Calculated properties

With r2SCAN meta-GGA, we obtain for an O atom (bonded to 1 In, 1 Ga and 1 Zn; 3.44 Å from the defect) at an O vacancy (charge +2; the missing O was bonded to 2 In and 2 Zn; nearest metals Zn at 2.2 Å, In at 2.3 Å, In at 2.4 Å, Zn at 2.5 Å and Zn at 3.4 Å) in InGaZnO₄ (amorphous) (remark: not checked against measurements; a learned potential made the glass; without the cell's charged background, about 0.2 eV higher per unit of positive charge; with the core hole its sign may differ) a ΔE_B(O 1s, initial state) with respect to the pristine-film O average of -0.09 eV and an O 1s binding energy shift in the initial-state approximation, relative to the same atom without the defect of 0.24 eV.